compound & space group & case & method & remark & result \\
\hline
monoclinic ordered Hf0.5Zr0.5O2 & P2_1, No. 4 & point defect Zr(i) & r²SCAN with HSE06 band edges & further charges may be stable & unpaired electrons (charge +4) 0.00; unpaired electrons (charge +3) 1; unpaired electrons (charge +2) 0.00; unpaired electrons (charge +1) 1; unpaired electrons (charge 0) 0.00 \\
monoclinic GaAl2N3 & Cm, No. 8 & point defect V(Al), 2a (0.39, 0, 0.28) & r²SCAN with HSE06 band edges & - & unpaired electrons (charge -2) 1; unpaired electrons (charge -3) 0.00 \\
orthorhombic CsAs2Se3 & Pnma, No. 62 & point defect P(Se), 8d site (0.14, 0.01, 0.85) & r²SCAN+rVV10 with HSE06 band edges & - & unpaired electrons (charge +3) 0.00; unpaired electrons (charge +1) 0.00; unpaired electrons (charge 0) 1; unpaired electrons (charge -1) 0.00 \\
monoclinic ordered ZnTe0.5Se0.5 & Cm, No. 8 & point defect Ni(Zn), 2a (0.24, 0, 0.75) & r²SCAN+rVV10 with HSE06 band edges & - & unpaired electrons (charge 0) 2; unpaired electrons (charge -1) 1 \\
tetragonal CuMg2AlSe4 & I-42m, No. 121 & substitutional vanadium on the Mg site & r²SCAN with HSE06 band edges & further charges may be stable & unpaired electrons (charge +1) 2; unpaired electrons (charge 0) 3 \\
RuMo2Se4 & P-1 & Mo vacancy, site 2i at 0.26 0.46 0.59 & r²SCAN with HSE06 band edges & further charges may be stable & unpaired electrons (charge -1) 1; unpaired electrons (charge -2) 0.00 \\
orthorhombic CaPdP2O7 & Imma, No. 74 & point defect O(i) & r²SCAN with HSE06 band edges & further charges may be stable & unpaired electrons (charge 0) 2; unpaired electrons (charge -1) 3 \\
NaCa2Si3O8(OH) & P-1 & N on O's site, site 2i at 0.23 0.59 0.6 & r²SCAN with HSE06 band edges & - & unpaired electrons (charge +1) 0.00; unpaired electrons (charge 0) 1; unpaired electrons (charge -1) 0.00 \\
orthorhombic Rb2ZnH4 & Pnma, No. 62 & point defect V(H), multiplicity 4, Wyckoff letter c, fractional position 0.46, 0.25, 0.59 & r²SCAN with HSE06 band edges & - & unpaired electrons (charge +1) 0.00; unpaired electrons (charge 0) 1; unpaired electrons (charge -1) 0.00 \\
cubic ZnRh2Se4 & Fd-3m, No. 227 & point defect Mn(Rh) & r²SCAN with HSE06 band edges & - & unpaired electrons (charge +1) 3; unpaired electrons (charge 0) 4; unpaired electrons (charge -1) 5 \\
hexagonal BaAgSb & P6_3/mmc, No. 194 & point defect Sb(i) & r²SCAN+rVV10 with HSE06 band edges & further charges may be stable & unpaired electrons (charge -1) 0.00; unpaired electrons (charge -2) 1 \\
orthorhombic Ca3InP3 & Pnma, No. 62 & point defect P(i) & r²SCAN with HSE06 band edges & further charges may be stable & unpaired electrons (charge +3) 0.00; unpaired electrons (charge +2) 1; unpaired electrons (charge +1) 0.00; unpaired electrons (charge 0) 1; unpaired electrons (charge -1) 0.00 \\
tetragonal AgZn2AlS4 & I-42m, No. 121 & point defect Si(Al) & r²SCAN with HSE06 band edges & - & unpaired electrons (charge +1) 0.00; unpaired electrons (charge 0) 1; unpaired electrons (charge -1) 0.00 \\
cubic boron nitride (BN) & F-43m, No. 216 & point defect B(i) & r²SCAN with HSE06 band edges & further charges may be stable & unpaired electrons (charge +3) 0.00; unpaired electrons (charge +1) 0.00; unpaired electrons (charge 0) 1; unpaired electrons (charge -1) 0.00 \\
beta-lithium orthotantalate & - & point defect C(O), 8f site at (0.17, 0.38, 0.86) & r²SCAN with HSE06 band edges & - & unpaired electrons (charge +4) 0.00; unpaired electrons (charge 0) 0.00; unpaired electrons (charge -1) 1; unpaired electrons (charge -2) 0.00 \\
La2ScAlO6 & P21/c & Mg on La's site & r²SCAN with HSE06 band edges & - & unpaired electrons (charge +1) 0.00; unpaired electrons (charge 0) 1; unpaired electrons (charge -1) 0.00 \\
GeAt4O12 & P-1 & Ge on At's site, site 2i at 0.01 0.72 0.33 & r²SCAN with HSE06 band edges & - & unpaired electrons (charge +1) 0.00; unpaired electrons (charge -1) 0.00; unpaired electrons (charge -2) 1; unpaired electrons (charge -3) 0.00 \\
monoclinic Ba2LaAg5S6 & C2/m, No. 12 & point defect Zr(La) & r²SCAN with HSE06 band edges & further charges may be stable & unpaired electrons (charge +1) 0.00; unpaired electrons (charge 0) 1 \\
orthorhombic lithium metagermanate (Li2GeO3) & Cmc2_1, No. 36 & point defect V(Li) & r²SCAN with HSE06 band edges & further charges may be stable & unpaired electrons (charge 0) 1; unpaired electrons (charge -1) 0.00 \\
rhombohedral K7BaY2B15O30 & R32, No. 155 & point defect La(Ba) & r²SCAN with HSE06 band edges & - & unpaired electrons (charge +1) 0.00; unpaired electrons (charge 0) 1 \\
orthorhombic Ba2InGaO5 & Imma, No. 74 & point defect K(Ba) & r²SCAN with HSE06 band edges & further charges may be stable & unpaired electrons (charge 0) 1; unpaired electrons (charge -1) 0.00 \\
Li2ZnSnSe4 & Pc & Li on Zn's site & r²SCAN with HSE06 band edges & - & unpaired electrons (charge +1) 0.00; unpaired electrons (charge 0) 1; unpaired electrons (charge -1) 0.00 \\
orthorhombic CaZr2TeO8 & Cmmm, No. 65 & point defect V(Zr) & r²SCAN with HSE06 band edges & - & unpaired electrons (charge -3) 1; unpaired electrons (charge -4) 0.00 \\
Cu2InGaTe2Se2 & C2 & Te vacancy & r²SCAN+rVV10 with HSE06 band edges & further charges may be stable & unpaired electrons (charge +2) 0.00; unpaired electrons (charge -1) 1; unpaired electrons (charge -2) 0.00 \\
Ta2Pt3Se8 & Pbam & interstitial Pt & r²SCAN with HSE06 band edges & - & unpaired electrons (charge +1) 1; unpaired electrons (charge 0) 0.00 \\
tetragonal Ag2InBS4 & I-4, No. 82 & point defect Co(In) & r²SCAN with HSE06 band edges & - & unpaired electrons (charge 0) 4; unpaired electrons (charge -1) 3 \\
tetragonal CdBeS2 & I-42d, No. 122 & point defect Li(Be) & r²SCAN with HSE06 band edges & - & unpaired electrons (charge +1) 0.00; unpaired electrons (charge 0) 1; unpaired electrons (charge -1) 0.00 \\
pyrochlore yttrium pyrogermanate & Fd-3m, No. 227 & point defect Zr(Y) & r²SCAN with HSE06 band edges & further charges may be stable & unpaired electrons (charge +1) 0.00; unpaired electrons (charge 0) 1 \\
rhombohedral Ba2MgC6O6N6 & R-3, No. 148 & point defect S(N) & r²SCAN with HSE06 band edges & further charges may be stable & unpaired electrons (charge +1) 0.00; unpaired electrons (charge 0) 1; unpaired electrons (charge -1) 0.00 \\
orthorhombic BaAuSF & Cmme, No. 67 & point defect Sr(Au) & r²SCAN with HSE06 band edges & further charges may be stable & unpaired electrons (charge +1) 0.00; unpaired electrons (charge 0) 1 \\
hexagonal Mg2Ti3O8 & P6_3mc, No. 186 & point defect Mg(i) & r²SCAN with HSE06 band edges & further charges may be stable & unpaired electrons (charge +2) 0.00; unpaired electrons (charge +1) 1 \\
orthorhombic Sr2GeSe4 & Ama2, No. 40 & point defect V(Se), multiplicity 8, Wyckoff letter c, fractional position 0.06, 0.28, 0.14 & r²SCAN+rVV10 with HSE06 band edges & further charges may be stable & unpaired electrons (charge +2) 0.00; unpaired electrons (charge +1) 1; unpaired electrons (charge 0) 0.00 \\